DFT results

According to r2SCAN ΔSCF on r2SCAN+rVV10 geometries, a Cl atom (bonded to Ti of the surface) of reacted SiH3Cl (split into SiH3 (on N and Ti) and Cl (on Ti)) on bare TiN(100) (coverage 0.86 per nm²) (remark: not checked against measurements; other products may be lower) has a Cl 2p3/2 BE shift (after adding the work function of the surface without adsorbates, reference: Cl attached to Si in SiH3Cl vapor) of -4.80 eV, a Cl 2p3/2 BE shift, initial-state part (adsorbate-free surface WF added, reference: Cl bonded to Si in gas-phase SiH3Cl) of -2.10 eV and an electronic relaxation part of the work-function-corrected chlorine 2p3/2 XPS shift vs. Cl attached to Si in SiH3Cl vapour (Φ of the adsorbate-free surface added) of -2.70 eV.